Calculated properties

## Ti<sub>2</sub>NbCN<sub>2</sub> (Immm)
SevenNet-l3i5 (machine-learned potential) results
lowest optical phonon at the zone centre (negative if imaginary): 110.7 cm⁻¹